{"compound": "trigonal Pt2LaSrP2 (11-20)", "space_group": "P-3m1, #164", "system": "slab thickness = 8.3 Å", "method": "HSE06", "density of states N(E) averaged over approximately E_F ± 0.2 eV [states/eV per atom]": 0.393}
{"compound": "tetragonal AlCo8", "space_group": "I4/mmm, #139", "method": "HSE06", "density of states N(E) averaged over approximately E_F ± 0.2 eV [states/eV per atom]": 0.374, "spin polarization P close to the Fermi level [%]": -40.59, "largest local spin magnetic moment μ_spin [Bohr magnetons]": 1.877}
{"compound": "tetragonal PdLaMgSi2 (100)", "space_group": "I-4m2, #119", "system": "slab thickness = 6.3 Å", "method": "r²SCAN", "density of states N(E) averaged over approximately E_F ± 0.2 eV [states/eV per atom]": 0.637}
{"compound": "tetragonal Nb5Se4 (101)", "space_group": "I4/m, #87", "system": "slab thickness = 12.9 Å", "method": "HSE06", "density of states N(E) averaged over approximately E_F ± 0.2 eV [states/eV per atom]": 0.431}
{"compound": "AgCu2Sn4", "system": "(10-11) film, about 7 Å thick (on the ordered crystal's own axes), with In for the outermost Sn", "method": "r²SCAN", "remark": "doubtful", "density of states N(E) averaged over approximately E_F ± 0.2 eV [states/eV per atom]": 0.512}
{"compound": "cubic Ir3Mn", "space_group": "Pm-3m, #221", "method": "HSE06", "density of states N(E) averaged over approximately E_F ± 0.2 eV [states/eV per atom]": 0.703, "spin polarization P close to the Fermi level [%]": 38.88, "largest local spin magnetic moment μ_spin [Bohr magnetons]": 4.000}
{"compound": "GdFe2B2", "space_group": "I4/mmm", "method": "HSE06", "density of states N(E) averaged over approximately E_F ± 0.2 eV [states/eV per atom]": 0.312, "spin polarization P close to the Fermi level [%]": -28.08, "largest local spin magnetic moment μ_spin [Bohr magnetons]": 7.088}
{"compound": "rutile ruthenia (100)", "system": "slab thickness = 11.2 Å", "method": "GGA-PBEsol", "density of states N(E) averaged over approximately E_F ± 0.2 eV [states/eV per atom]": 0.588}
{"compound": "TaNbIn", "space_group": "I4mm", "system": "(100) surface, 6.9 Å film", "method": "GGA-PBEsol", "density of states N(E) averaged over approximately E_F ± 0.2 eV [states/eV per atom]": 1.216}
{"compound": "NbMoS4", "space_group": "Pmmn", "system": "sheet, 2 layers", "method": "rev-vdW-DF2", "density of states N(E) averaged over approximately E_F ± 0.2 eV [states/eV per atom]": 0.531}
{"compound": "PdAu2Sn4", "space_group": "C2/m", "system": "(010) surface, 6.3 Å film", "method": "r²SCAN", "density of states N(E) averaged over approximately E_F ± 0.2 eV [states/eV per atom]": 0.412}
{"compound": "tetragonal Sn4SbAs2 (101)", "space_group": "I-42m, #121", "system": "slab thickness = 15.7 Å", "method": "r2SCAN-L", "density of states N(E) averaged over approximately E_F ± 0.2 eV [states/eV per atom]": 0.385}